Simulation summary

r2SCAN on r2SCAN+rVV10 geometries gives a vacuum-separated Hf₀.₅Zr₀.₅O₂ (1̄11) slab containing 6 cation layers and constructed from the monoclinic structure (space group P21/c) (Hf and Zr in alternate planes, with 2 H2O taken up on each face per 44 Å² cell) (remark: not checked against measurements) an energy relative to the bulk monoclinic (P21/c) phase and free H2O at 0 K of 48.0 meV per cation.